Calculated properties

When a Ga atom (bonded to 4 O; 3.20 Å from the defect) at an O vacancy (charge +2; the missing O was bonded to 3 Ga; nearest metals Ga at 1.9 Å, Ga at 2.2 Å, Ga at 2.9 Å, Ga at 3.0 Å and Ga at 3.2 Å) in glassy Ga2O3 is calculated with LAK on r2SCAN geometries (remark: such values missed their lab check; a learned potential made the glass; includes a lasting rearrangement of the glass), the ⁷¹Ga quadrupole coupling constant (C_Q) is 20.7 MHz.

We ran HSE06 on r2SCAN geometries on a Ga atom (bonded to 4 O; 3.62 Å from the defect) at an O vacancy holding one H (charge +1; as H on metal; the missing O was bonded to 2 Ga and 1 Zn; nearest metals Ga at 1.6 Å, Zn at 2.3 Å, Ga at 2.8 Å, Ga at 2.8 Å and Ga at 3.2 Å) in non-crystalline Ga-Zn oxide of metal composition Ga:Zn = 5:1 (remark: such values missed their lab check; a learned potential made the glass) and found that its ⁷¹Ga quadrupole coupling constant (C_Q) is 27.2 MHz.

When a Ga atom (bonded to 4 O; to 5 O without the defect; 2.35 Å from the defect) at interstitial H (charge -1; as a hydroxyl; nearest metals Ga at 2.4 Å, Ga at 2.4 Å, Ga at 2.5 Å, Ga at 2.7 Å and In at 2.9 Å) in amorphous In-Ga oxide (In:Ga = 1:2) is calculated with r²SCAN (remark: such values missed their lab check; a learned potential made the glass; metals trap two of the electrons, and in HSE06 such forms are almost never as stable as charge +1; includes a lasting rearrangement of the glass), the ⁷¹Ga quadrupole coupling constant (C_Q) is -22.5 MHz and the EFG tensor asymmetry is 0.89.

We ran LAK on r2SCAN geometries on a Ga atom (bonded to 4 O at 1.84 to 1.90 Å) (the higher in coupling of 2 such) in non-crystalline In-Ga oxide of metal composition In:Ga = 1:5 (sample 5, generated by quenching, no defect introduced) (remark: such values missed their lab check; a learned potential made the glass) and found that its ⁷¹Ga quadrupole coupling constant (C_Q) is -10.1 MHz.

We ran HSE06 on r2SCAN geometries on a Ga atom (bonded to 4 O; 2.82 Å from the defect) at an O vacancy holding two H (charge 0; as two H on metals; the missing O was bonded to 2 Ga and 1 Zn; nearest metals Ga at 1.8 Å, Ga at 2.4 Å, Zn at 2.6 Å, Ga at 3.0 Å and Ga at 3.6 Å) in In-Ga-Zn oxide (amorphous, 1:4:1 metal atomic ratio) (remark: such values missed their lab check; a learned potential made the glass; includes a lasting rearrangement of the glass) and found that its ⁷¹Ga quadrupole coupling constant (C_Q) is -17.1 MHz.

We ran HSE06 on r2SCAN geometries on a Ga atom (bonded to 4 O; 1.97 Å from the defect) at an O vacancy (charge +2; the missing O was bonded to 1 In and 2 Ga; nearest metals Ga at 2.0 Å, In at 2.0 Å, Ga at 3.0 Å, Ga at 3.1 Å and Ga at 3.5 Å) in In-Ga-Zn oxide (amorphous, 2:3:1 metal atomic ratio) (remark: such values missed their lab check; a learned potential made the glass) and found that its ⁷¹Ga quadrupole coupling constant (C_Q) is 20.9 MHz.

We ran HSE06 on r2SCAN geometries on a Ga atom (bonded to 5 O; 3.97 Å from the defect) at interstitial H (charge +1; as a hydroxyl; nearest metals In at 2.3 Å, In at 2.5 Å, In at 2.8 Å, In at 2.8 Å and In at 2.8 Å) in non-crystalline In-Ga oxide of metal composition In:Ga = 2:1 (remark: such values missed their lab check; a learned potential made the glass) and found that its ⁷¹Ga quadrupole coupling constant (C_Q) is -16.4 MHz.

When a Ga atom (bonded to 4 O; 3.65 Å from the defect) at an O vacancy with one H 2.5 Å away (charge -1; as H on metal; the missing O was bonded to 2 Ga and 2 Zn; the metals nearest to the vacant site are Zn at 1.6 Å, Ga at 2.1 Å, Ga at 2.2 Å, Zn at 2.4 Å and Ga at 3.6 Å) in non-crystalline Ga-Zn oxide of metal composition Ga:Zn = 2:1 is calculated with LAK on r2SCAN geometries (remark: such values missed their lab check; a learned potential made the glass; metals trap two of the electrons), the ⁷¹Ga quadrupole coupling constant (C_Q) is -11.0 MHz.